Calculated properties

HSE06-D3//r2SCAN+rVV10 predicts that adsorbed Si₂H₆ on clean AlN(101̄0) (coverage 1.08 per nm², reacted: split into Si2H4 (on N) and 2 × H (on Al), 2 Si-H bonds opened) (remark: not checked against measurements; other products may be lower) has an adsorption energy of the reacted state relative to the gas-phase molecule (negative if exothermic) of -4.79 eV.

r2SCAN+rVV10 gives initially bare monoclinic ZrO2(-111), after adsorbing 1.5 HCl per nm² (1.33 nm² cell) (remark: from a provisional projection) a mean ICOHP in the starting surface of the zirconium–oxygen back bonds that remain intact, surface Zr subsequently bonded to 1 added Cl of -4.45 eV and a final-state average ICOHP of the unbroken back bonds to O of surface Zr atoms having 1 added Cl neighbours of -3.95 eV.

rev-vdW-DF2 predicts that AlH(CH₃)Cl adsorbed on the Al/Ir termination of IrAl(110) (remark: this method missed its lab check on binding energies; a bond is so stretched that an adsorbate may be little more than its pieces) has a ΔG of adsorption at 200 °C and a pressure of 10 Pa, harmonic adsorbate model of -1.71 eV, a ΔG of adsorption at 300 °C and a pressure of 10 Pa, harmonic adsorbate model of -1.45 eV and a ΔG of adsorption at 400 °C and a pressure of 10 Pa, harmonic adsorbate model of -1.19 eV.

r2SCAN+rVV10 gives the Y adatom defect in free-standing monolayer InSe (remark: the same atoms are lower as another defect; not checked against measurements) a binding energy of the free neutral atom to the sheet (positive if bound) of 3.52 eV.

r2SCAN+rVV10 gives Pca2₁ HfO₂ with 18.8% In on cation sites, compensated by vacancies on 4.69% of O sites (cell and ions relaxed to zero stress, single Hf₂₆In₆O₆₁ SQS cell, single-domain state, 1 along the long axis, 3 along P measured from the fluorite phase) (remark: not checked against measurements; functionals disagree widely) a piezoelectric charge constant d33 of 1.1 pm/V and a d33,f piezo coefficient of a clamped thin film (c-axis direction) of 0.85 pm/V.

harmonic transition-state theory on optB88-vdW//rev-vdW-DF2 gives the reaction MoHCp2* → MoH(Cp)* + (Cp)* on Mo(321) (remark: the same calculation in rev-vdW-DF2 missed its lab check on barriers) a log10 of the forward rate constant in s⁻¹ at 200 °C of 10.9, a log10 of the forward rate constant in s⁻¹ at 300 °C of 11.2, a log10 of the forward rate constant in s⁻¹ at 400 °C of 11.5 and a log10(k_rev/s⁻¹) at 300 °C, per site at unit coverages of 5.3.

RPBE//rev-vdW-DF2 gives SiClF₃/t-MoSi₂(112) (Si-terminated) (remark: the same calculation in rev-vdW-DF2 missed its lab check) an adsorption energy (negative values indicate binding) of 0.12 eV and a formation energy ΔEf with respect to gaseous HF, SiH₄, HCl and H₂ of -4.04 eV.

r2SCAN + T-matrix and Boltzmann transport gives substitutional H on the O site (HO) in baddeleyite-type HfO₂ (O site with CN = 3, H off-center, q = -1, excl. free-carrier scattering, direction-averaged) (remark: this method missed its lab check on dopants that give free carriers; the defect's scattering is probably a little low; the change in the bonds probably reaches beyond the atoms calculated; the host's anharmonic force constants fit less well than usual) a defect concentration for a 10% reduction in lattice thermal conductivity at 300 K of 3e+19 cm⁻³ and a defect concentration for a 50% reduction in lattice thermal conductivity at 300 K of 5.2e+20 cm⁻³.

ωB97X-D3(BJ) gives gaseous InMe(nPr) (name: methyl(propyl)indium) a Hirshfeld charge on In of 0.34 e, a q_Hirshfeld(CH₃) of -0.20 e, a Hirshfeld charge on the propyl ligand of -0.15 e, an In Hirshfeld spin population of 0.70, a Hirshfeld spin population on the methyl ligand of 0.13 and a Hirshfeld spin population on the propyl ligand of 0.16.

RPBE predicts that Si segregated at the Σ9 (114)[11̄0] symmetric tilt grain boundary in bcc W (one solute per 0.85 nm² of boundary area) (remark: the same calculation in r2SCAN missed its lab check) has a lowest segregation energy, referenced to a substitutional site in bulk W (negative values favour segregation) of -1.53 eV.

r2SCAN+rVV10 predicts that single Ni atom on bicrystalline freestanding monolayer h-BN, 21.8° tilt boundary, 5-7 ring structure with B-B bonds (TS for passing through the sheet) has a Δz from the sheet mid-plane (positive upward) of -0.50 Å, an atoms-in-molecules (AIM) charge on Ni of 0.22 e, a Hirshfeld atomic spin moment, Ni of 0.00 Bohr magnetons, a net spin moment of 0 Bohr magnetons, a minimum Ni–N separation of 1.77 Å and a minimum Ni–B separation of 1.84 Å.

PBEsol (partly with r2SCAN force constants) + T-matrix and Boltzmann transport gives substitutional Li on the In site (LiIn) in InP (defects of charge -2, ignoring scattering from mobile carriers) (remark: the same calculation in r2SCAN missed its lab check on dopants that give free carriers; the defect's scattering is probably a little low; the change in the bonds probably reaches beyond the atoms calculated) a kL (300 K, defect conc. 1e17 cm⁻³) of 50.9 W/m-K, a phononic thermal conductivity at 300 K with 1 × 10¹⁸ defects per cubic centimeter of 49.2 W/m-K, a κL at 300 K with 1 × 10¹⁹ defects/cm³ of 38.6 W/m-K, a κph (T = 300 K, N_def = 1 × 10²⁰ cm⁻³) of 18.9 W/m-K and a κph (T = 300 K, n_def = 1 × 10²¹ cm⁻³) of 7.43 W/m-K.

r2SCAN+rVV10 predicts that a 5-atom platinum cluster supported on bare β-Si₃N₄(0001) (most stable of the structures adsorbed flat) (remark: the surface is metastable, as it has a lower form) has a shortest Pt-Pt distance in the cluster of 2.59 Å, a distance to the nearest surface N atom of 1.96 Å, a cluster net charge from Bader analysis of -1.45 e, a Hirshfeld net spin population N↑ − N↓ of the cluster of 0.0 Bohr magnetons and an adhesion energy of the cluster to the support, without cluster relaxation energy (positive = attractive) of 18.93 eV.

HSE06 gives intralayer C interstitial in free-standing monolayer 2H-MoTe₂ (remark: such values missed their lab check) a double donor level (+2/+1) above Ev of -0.10 eV, a double donor level (+2/+1) below Ec of 1.67 eV, a vacuum-referenced (+2/+1) charge transition level of -5.31 eV, a donor level (+1/0) above Ev of 0.23 eV, a donor level (+1/0) below Ec of 1.34 eV and a vacuum-referenced (+1/0) charge transition level of -4.99 eV.

r2SCAN+rVV10 predicts that the reaction O-H* + TaCl5 → O-TaCl4* + HCl (first ligand exchange) on α-cristobalite SiO₂(101) with 4.9 single Si-OH groups per nm² (periodic surface cell, 1.63 nm²) has a Ta-O bond length of the newly formed bond in the product of 1.83 Å.

HSE06 ΔSCF gives an O atom (bonded to 1 C at 1.37 Å and 1 Si at 1.66 Å with an angle of 114°; bonded to the added C; 2.8 Å into the amorphous SiO2 from the interface) at interstitial C (charge +2; 3.9 Å into the amorphous SiO2 from the interface) in a stack of SiO₂ film on (112̄0)-oriented 4H-SiC (remark: atoms' shifts narrowly missed their lab check; one small model of the interface; includes a wider rearrangement of the stack; not converged with the cell's size) an O 1s core-level shift with respect to the mean binding energy in the interior of a-SiO₂ without the defect of 0.86 eV.

HSE06 predicts that the N-for-O substitution in amorphous In-Ga oxide with 3 In to every 1 Ga (on a host O site, original nearest neighbours Ga (1.84 Å), Ga (1.98 Å), In (2.24 Å) and In (2.43 Å)) (remark: a learned potential made the glass; not checked against measurements, and a related check on crystals missed; a single hole may be bound too weakly; one site in one model) has an effective two-electron correlation energy (U_eff) of -0.55 eV.

PBEsol (partly with r2SCAN force constants) + T-matrix and Boltzmann transport predicts that W on Ga's site in zinc-blende GaP (space group F-43m) (charge -1, no free-carrier scattering, 1e20 defects/cm³, 300 K, relaxation-time approximation) (remark: the same calculation in r2SCAN missed its lab check on dopants that give free carriers; the defect's scattering is probably a little low; from a small supercell, whose images affect the defect strongly) has a cut-off frequency below which phonon modes account for 50% of the lattice heat conduction of 1.4 THz and a MFP below which phonons contribute 50% of the lattice thermal conductivity of 460 nm.

CCSD(T)//ωB97X-D3(BJ) predicts that gaseous AsH(NMe2) (name: (dimethylamido)hydridoarsenic) (remark: not checked against measurements) has a vertical ionization potential of 6.78 eV, an adiabatic ionization energy (AIE) of 6.67 eV, a vertical electron affinity EA_v of 0.41 eV, an adiabatic electron affinity of 0.97 eV and a vertical detachment energy of the anion of 1.25 eV.

HSE06 on r2SCAN geometries predicts that an O atom (bonded to 1 In, 1 Ga and 1 Zn; 3.76 Å from the defect) at interstitial H (charge -1; as a hydroxyl; nearest metals Ga at 2.4 Å, Zn at 2.5 Å, In at 2.6 Å, Zn at 2.7 Å and Ga at 3.1 Å) in amorphous In-Ga-Zn-O (In:Ga:Zn = 2:1:1) (remark: such values missed their lab check; a learned potential made the glass; metals trap two of the electrons, and in HSE06 such forms are almost never as stable as charge +1; includes a lasting rearrangement of the glass) has a ¹⁷O quadrupolar coupling constant C_Q of 4.91 MHz.

r2SCAN+rVV10 gives the ligand transfer F* + AlCl(CH3)2 → Cl* + AlF(CH3)2, which hands Cl to a top Zr atom (originally bonded to 6 F) on (100) face of β-ZrF₄ (1.54 nm^2 surface supercell) (remark: this method missed its lab check on barriers; a higher saddle may lie on the way; a lower path may exist) an energy barrier from the adsorbed state of 0.31 eV, a TS energy relative to separated reactants of -1.48 eV, a reverse reaction barrier with the products still adsorbed of 0.25 eV and an overall activation barrier including product desorption (maximum energy increase from any state to a subsequent one) of 1.82 eV.

ωB97M-V//ωB97X-D3(BJ) gives gaseous RuH2F⁻ (triplet, anion of: fluorodihydridoruthenium) (remark: the singlet is spin-contaminated, so the true gap is probably about twice this) a triplet-to-singlet electronic energy change of 0.41 eV.

r2SCAN on r2SCAN+rVV10 geometries predicts that a C atom (in C6H18HfN3; bonded to 3 H and N; one of 6 alike) of the adsorbed product of the step O-H* + Hf(NMe2)4 → O-Hf(NMe2)3* + HNMe2 on hydroxylated hexagonal La₂O₃(0001) surface at a coverage of 10.0 OH nm⁻² (adsorption density 0.83 nm⁻²) (remark: one of several forms of this termination; the surface is metastable, as it has a lower form; the product may have lower forms; a little less sure, as it converged slowly) has a net Bader charge of the core-ionized carbon atom, core-hole charge included of -0.76 e and a Bader electrons gained by the adsorbate upon core-hole creation (overestimates the charge transfer) of 0.11.

PBEsol ΔSCF on r2SCAN+rVV10 geometries gives a C atom (in C2H3O; bonded to 3 H and C) of reacted acetic acid (split into C2H3O (on Ir and O) and OH (on Ir)) on Ir(111)-(2×2) with 0.25 ML of O in fcc sites (adsorption density 0.98 nm⁻²) (remark: not checked against measurements; other products may be lower) a work-function-corrected C 1s BE shift (adsorbate-free surface Φ added) relative to C bonded to 3 H and C in gas-phase AcOH of -1.20 eV.